Calculated properties

formula & space group & system & functional & theoretical VBM–CBM gap [eV] \\
\hline
HfSnO$_{4}$ & Cmmm & (001) biaxial strain, ε = +3% & r2SCAN & 2.5 \\
TaSi$_{5}$C$_{5}$Sn & P3 & - & PBE & 0.0 \\